First-principles data

PbO4H4 (Fdd2), compare: mixture
functional: RPBE against the same mixture
RPBE formation energy with respect to the mixture of competing phases: 65 meV/atom

CdTiB2O6 (P63/m)
functional: DFT (r2SCAN)
density ρ: 4.50 g/cc
cohesive energy: 6.08 eV per atom

TaHfInO6 (P312)
functional: hybrid DFT (HSE06)
magnetic moment: 0.00 μ_B/atom

FeONBr3 (Cc)
functional: DFT (r2SCAN)
mean atomic volume: 25.0 Å³/atom

CrTlCl3 (C2/c)
functional: r2SCAN+U+rVV10
density ρ: 4.96 g/cc

PbS (R3)
functional: DFT (PBE)
density ρ: 4.19 g/cc
energy relative to the most stable decomposition products: 126 meV/atom
cohesive energy: 3.42 eV per atom
experiment: PbS (Fm-3m): cohesive energy = 574.2 kJ/mol (298 K); PbS (cubic, Fm-3m): density = 7500 kg/m³ (299 K)

Fe2Hg3Ca4O10 (R-3m)
functional: DFT (PBEsol)
largest atom-resolved magnetic moment: 3.09 μ_B
volume magnetization μ_0M: 0.00 T

Fe3CuO6 (Pc)
functional: DFT (r2SCAN)
density ρ: 5.53 g/cc
energy relative to the most stable decomposition products: 20 meV/atom
cohesive energy: 4.90 eV per atom

Ni2CoHf (P63/mmc)
functional: DFT (r2SCAN)
remark: the magnetic order is undecided
magnetic moment: 0.21 μ_B/atom

PtBiS (C2/c)
functional: hybrid DFT (HSE06)
calculated bandgap energy: 0.45 eV

Be2As2O7 (Imm2)
functional: r2SCAN+rVV10
formation energy per atom: -1.72 eV per atom

Cr2RhO4 (Fd-3m)
functional: r2SCAN+U
mean atomic volume: 11.1 Å³/atom